Computed values

DD-RSH-CAM run on zinc-blende CdTe (space group F-43m), C on Cd's site finished: highest thermodynamically stable charge state = 2 e, lowest charge state that is stable = 0.00 e